First-principles data

tetragonal ZnFe<sub>4</sub>Hf<sub>5</sub> (space group P4/mmm, #123); HSE06 (remark: doubtful); density of states within about 0.2 eV of the Fermi level 0.142 states/eV per atom
orthorhombic Li<sub>3</sub>KCs<sub>2</sub>Se<sub>3</sub>O<sub>12</sub> (space group Imm2, #44); SevenNet-0 (machine-learned potential); formation energy -1.44 eV per atom
HfIn2 (space group Cmmm); rMS-RPBEl (remark: doubtful: it includes the strain energy of another functional's geometry); formation energy -0.19 eV per atom
orthorhombic manganese aluminum (MnAl) (space group Pmma, #51); PBEsol; net magnetic moment 1.12 μB per atom
rhombohedral NbHf<sub>4</sub>CN<sub>4</sub> (space group R3m, #160), neutral vacant nitrogen site (site 2 of 4), 30-site supercell, all Δμ = 0 relative to the elemental phases; PBEsol (remark: doubtful: it relaxed to a cell whose proportions differ from the given one's by over 8%); formation energy 2.35 eV
monoclinic BiY<sub>6</sub>Se<sub>5</sub> (space group C2/m, #12); r2SCAN; density of states within about 0.4 eV of the Fermi level 0.448 states/eV per atom
hexagonal VScB<sub>4</sub> (space group P6/mmm, #191), (11-20) facet, film thickness 4.5 Å; HSE06; work function 4.62 eV
Sc6Zn5Si (space group Cmmm), neutral Sc-on-Zn antisite (site 2 of 3), 36-atom cell, from the pure elements; PET-OMat-S (machine-learned potential); formation energy 1.61 eV
monoclinic In<sub>2</sub>Sc<sub>3</sub>Te<sub>6</sub> (space group C2/m, #12); r2SCAN; volume 31.5 Å³ per atom
La5Ir2Sn (space group Fmmm), neutral La vacancy (3-fold site), 32-atom cell, from the pure elements; HSE06 (remark: doubtful: it includes the strain energy of another functional's geometry); formation energy 1.51 eV
hexagonal LiNaTe (space group P-62m, #189); HSE06; computed widest gap near the Fermi level 3.072 eV; computed gap between filled and empty levels 3.072 eV
cubic barium iron tantalate (Ba<sub>2</sub>FeTaO<sub>6</sub>) (space group Fm-3m, #225), neutral vacant tantalum site, 40-atom host supercell; MS-B86bl (remark: not the ground state); net spin moment of the cell 15 μB; largest spin moment on one atom 3.781 μB